Simulation summary

compound & symmetry & case & lab value & method & remark & result \\
\hline
WSn3S8 & R-3m, No. 166 & H_i^{0}, 24 atoms per supercell, pure elements as reference & - & GGA-PBE & - & formation energy -0.38 eV \\
copper & - & slab cut parallel to the (001) plane, ~11 Å thick, outermost Cu replaced by Pt & - & GGA-PBE & - & work function 5.63 eV \\
AuAg3 & R-3m, No. 166 & (11-20) facet, 8.8 Å thick & - & GGA-PBE & - & mean distance to the nearest neighbour 2.854 Å; distance between the film's outermost nuclei 7.221 Å; shortest distance between two atoms 2.822 Å \\
B20 cobalt monosilicide & - & (001) facet, 6.6 Å thick & CoSi (P213): work function = 4.87 eV (polycrystal) & GGA-PBE & - & work function 4.56 eV \\
HgSiCSe & - & freestanding sheet, +1.5% in-plane biaxial strain & - & GGA-PBE & doubtful & work function 4.17 eV \\
NbSSe & P63mc & sheet, 1 layer & - & PBE+D3(BJ) & - & density of states within about 0.2 eV of the Fermi level 0.906 states/eV per atom \\
ScYN2 & P4/mmm & (110) surface, 7.1 Å film & - & GGA-PBE & - & mean distance to the nearest neighbour 2.276 Å; distance between the film's outermost nuclei 4.779 Å; shortest distance between two atoms 2.187 Å \\
GeSi7 & R3m & neutral Si vacancy (site 3 of 7), 32-atom cell, Si-rich & - & r²SCAN & doubtful: it includes the strain energy of another functional's geometry & formation energy 2.85 eV \\